DFT results

r2SCAN+rVV10 gives monoclinic TiSbS4 (space group P2/m, No. 10) a wavelength of the reflectance dip of 440 nm and a minimum reflectance of the dip of 25 %. r²SCAN gives hexagonal CdCuCe (space group P-62m, No. 189) an average QTAIM charge of Ce of 1.31 e, an average QTAIM charge of Cu of -0.85 e and an average QTAIM charge of Cd of -0.46 e. r2SCAN+U predicts that monoclinic SnCrCsF6 (space group Cm, No. 8) has a hole effective mass along b of 3.0 m₀ and a hole effective mass along [100] of 3.6 m₀. r2SCAN+U gives Rb2KNiF6 (space group I4/mmm) an E_form of -2.65 eV/atom. HSE predicts that HgCdTeS (space group R3m) has a calculated Eg of 0.31 eV. r2SCAN+U gives monoclinic CrFe3Ca4O10 (space group P21/c, No. 14) an average QTAIM charge of Ca of 1.59 e, an average QTAIM charge of Fe of 1.80 e, an average QTAIM charge of Cr of 1.86 e and an average QTAIM charge of O of -1.36 e. r2SCAN+rVV10 predicts that rhombohedral CrSCl (space group R3m, No. 160) has a minimum chromium–sulfur bond distance d_min of 2.33 Å and a minimum chromium–chlorine bond distance d_min of 2.47 Å. r²SCAN predicts that MnPd6In (space group P4/mmm) has an elastic stiffness constant C11 of 194 GPa, an elastic stiffness constant C12 of 147 GPa, an elastic stiffness constant C13 of 146 GPa, an elastic stiffness constant C33 of 190 GPa, an elastic stiffness constant C44 of 74.2 GPa and an elastic stiffness constant C66 of 75.2 GPa. r2SCAN+rVV10 shifted to the HSE06 gap gives Cs3InI4 (space group Cmmm) a n∞ of 1.86, an optical permittivity ε_opt of 3.47, a real part of the complex refractive index at 589 nm of 1.94, a Δn (long-wavelength limit) of 0.013, a 589 nm birefringence of 0.016 and an Abbe value of 16. r²SCAN predicts that rhombohedral Ni3V2Si (space group R-3m, No. 166) has a V 3d partial density of states at the Fermi level per eV per V atom of 1.40, a Ni 3d partial density of states at the Fermi level per eV per Ni atom of 0.71 and a Si 3p partial density of states at the Fermi level per eV per Si atom of 0.19. r2SCAN+U predicts that rhombohedral ReCoF6 (space group R-3, No. 148) has an E_form of -2.35 eV/atom. r²SCAN predicts that orthorhombic UCuNaSe3 (space group Cmcm, No. 63) has an effective valence band density of states (300 K) of 1.4e+20 per cm³, a splitting between the top valence band and the next same-spin band of 0.02 eV and an energy offset to the valence-band maximum of the other spin channel of 0.53 eV.